Simulation summary

crystal & space group & case & theory & result \\
\hline
monoclinic W$_{3}$Mo$_{5}$ & C2, No. 5 & biaxially strained by +2.4% in the (001) plane & EAM (force field) & V/N 16 Å³ per atom \\
MnNbP2 & P-3m1 & at 4.5 GPa & DFT (PBE) & DOS near E$_{F}$ (about ±0.2 eV) 0.558 states/eV per atom; mean magnitude of the group velocity on the Fermi surface 3.129 10⁵ m/s; spin polarization near E$_{F}$ -7.21 %; highest spin moment of any atom 1.910 Bohr magnetons \\
tetragonal CZTS (Cu$_{2}$ZnSnS$_{4}$) & I-42m, No. 121 & biaxially strained by +1.6% in the (100) plane & RPBE & energy difference ΔE with respect to the unstrained lattice 2.414 meV atom⁻¹; mean in-plane normal stress in the tension-positive convention 1.071 GPa \\
monoclinic AuScCl$_{4}$ & C2/m, No. 12 & - & PBE+D3(BJ) & lattice parameter a 11.71 Å; lattice constant b 3.726 Å; c 7.186 Å; density 4.077 g/cc; mean NN distance 2.524 Å; lattice parameter β (conventional cell) 94.31 deg \\